When the reaction O-Zr(NMe2)(OH)2* + H2O → O-Zr(OH)3* + HNMe2 (co-reactant's ligand exchange; following O-H* + Zr(NMe2)4 → O-Zr(NMe2)3* + HNMe2 and then O-Zr(NMe2)3* + H2O → O-Zr(NMe2)2(OH)* + HNMe2 and then O-Zr(NMe2)2(OH)* + H2O → O-Zr(NMe2)(OH)2* + HNMe2; the grafted Zr is bonded to one O and one OH of the surface) on α-cristobalite SiO2(101) with a single-silanol surface concentration of 4.9 × 10¹⁴ cm⁻² (simulation cell of area 1.63 nm²) is calculated with transition-state theory on rev-vdW-DF2//r2SCAN+rVV10 (remark: r2SCAN+rVV10 missed its lab check on barriers), the log10(k/s⁻¹) from the adsorbed state at 100 °C is 9.7, the log10(k/s⁻¹) from the adsorbed state at 200 °C is 10.5, the log10(k/s⁻¹) from the adsorbed state at 300 °C is 11.0 and the log10(k/s⁻¹) from the adsorbed state at 400 °C is 11.4.